First-principles data

| compound | symmetry | case | theory | result |
|---|---|---|---|---|
| monoclinic VO3 (0 0 1) surface | C2/m | top layer half a layer of O, then half a layer of O and 2 O | r2SCAN+rVV10 | moment within spheres of topmost atoms (O) 0.58 μB |
| tetragonal IrBa2O4 (0 0 1) surface | I4_1/acd | top layer O, then Ba | r²SCAN | moment within spheres of topmost atoms (Ir) 0.35 μB |
| gamma-MoCuO4 (0 1 -1) surface | P-1 | top layer 3 O, then O | r²SCAN | moment within spheres of topmost atoms (Cu) 0.62 μB |
| AgCrF4 | P21/c | (10-1) surface, ending in F over F and AgCr | r2SCAN+U | moment within spheres of topmost atoms (Cr) 2.31 μB |
| CuMn2O4 | I41/amd | (110) surface, ending in half a plane of Cu over 2 O | r²SCAN | moment within spheres of topmost atoms (Mn) 3.13 μB |
| rhombohedral Mn3TeS8 (0001) surface | R-3m | top layer 4 S, then Mn3Te | r2SCAN+rVV10 | moment within spheres of topmost atoms (Mn) 3.11 μB |
| orthorhombic OsBr4 (0 1 1) surface | Pbca | top layer Br (out of OsBr3), then Br (out of OsBr3), OsBr2 (out of OsBr3), Br, OsBr2 (out of OsBr3) and Br | r2SCAN+rVV10 | moment within spheres of topmost atoms (Os) 1.11 μB |
| hexagonal Ga3Ti5 (10-10) surface | P6_3/mcm | top layer Ga, then Ti | r²SCAN | moment within spheres of topmost atoms (Ti) 0.66 μB |
| triclinic C10H8ClMnN3O2 (1 0 0) surface | P-1 | top layer 2 H, then H | r2SCAN+rVV10 | moment within spheres of topmost atoms (Mn) 4.20 μB |
| tetragonal V2FeO4 (1 1 0) surface | I4_1/a | top layer half a layer of Fe, then V2O4 | r2SCAN+U | moment within spheres of topmost atoms (Fe) 3.16 μB; moment within spheres of topmost atoms (V) 1.48 μB |
| monoclinic Cr2CoSe4 (1 0 0) surface | C2/m | top layer half a layer of Co, then Se | r²SCAN | moment within spheres of topmost atoms (Co) 2.19 μB; moment within spheres of topmost atoms (Cr) 2.79 μB |
| AgCrP2S6 | P2/c | (100) surface, ending in S over 2 S | r2SCAN+rVV10 | moment within spheres of topmost atoms (Cr) 2.71 μB |
| orthorhombic Cu2CaO3 (1 0 0) surface | Pmmn | top layer Cu2CaO3, then Cu2CaO3 | r²SCAN | moment within spheres of topmost atoms (Cu) 0.39 μB |